formula & system & method & remark & result \\
\hline
unsupported 3-cation-layer ZrO2 (101) slab cleaved from the tetragonal P42/nmc phase & 3.6 x 3.6 x 5.2 Å reference cell for hkl, uncovered surfaces & PBEsol on r²SCAN+rVV10 geometries & not checked against measurements & surface energy γ (mean of both faces) 1.18 J/m²; ΔE vs. bulk monoclinic (P21/c) 637.8 meV per cation; bulk energy difference ΔE, parent phase minus monoclinic (P21/c) phase 78.7 meV per cation; vacuum-level difference ΔE_vac between the two sides (absolute value) 0.00 eV \\
free-standing (110) slab of cubic (Fm-3m) HfO2 with 3 cation layers & symmetry-restricted, without adsorbates & r²SCAN on r²SCAN+rVV10 geometries & not checked against measurements; keeps its phase only while its symmetry is held & surface energy γ (mean of both faces) 1.96 J/m²; ΔE vs. bulk monoclinic (P21/c) 1699.5 meV per cation; vacuum-level difference ΔE_vac between the two sides (absolute value) 0.00 eV \\
vacuum-separated Hf0.5Zr0.5O2 (001) slab containing 6 cation planes and constructed from the antipolar orthorhombic structure (space group Pbca) & indices for lattice parameters 10.0, 5.2 and 5.1 Å, cation planes alternately Hf and Zr, ε_biaxial = +3%, pristine surfaces & PBEsol on r²SCAN+rVV10 geometries & not checked against measurements & surface energy γ (mean of both faces, relative to the equally strained crystal) 1.57 J/m²; energy relative to the unstrained bulk monoclinic (P21/c) phase 587.2 meV per cation; total energy of the uncleaved crystal at matching strain relative to that of undeformed monoclinic bulk (space group P21/c) 131.7 meV per cation; vacuum-level difference ΔE_vac between the two sides (absolute value) 0.00 eV \\
freestanding anatase-phase (I41/amd) TiO2 nanosheet with (100) faces and 6 cation layers & without adsorbed species & LDA on r²SCAN+rVV10 geometries & not checked against measurements & surface energy γ (mean of both faces) 0.88 J/m²; vacuum-level difference ΔE_vac between the two sides (absolute value) 0.00 eV \\